DFT results

wurtzite AlN, V$_{Al}$–Zr$_{Al}$, charge -1, spin 1/2, about C1 symmetry, nucleus: Al with 4 N at 1.86 to 1.89 Å, 1.89 Å from the atom with the most spin by PBEsol on HSE06 geometries (remark: the isotropic part lacks core polarization) → a$_{iso}$(²⁷Al) -18.9 MHz, b(²⁷Al) = (A$_{∥}$ − A$_{iso}$)/2 0.88 MHz
alpha-Al2O3 in R-3c, Cl on O's site next to Cl on O's site, charge +1, spin 1/2, about C1 symmetry, nucleus: Al with 3 O at 1.78 to 1.80 Å, part of the defect and with the most spin by r²SCAN on HSE06 geometries (remark: this charge is never the stable one; the isotropic part lacks core polarization) → a$_{iso}$(²⁷Al) 1094 MHz, b(²⁷Al) = (A$_{∥}$ − A$_{iso}$)/2 39.9 MHz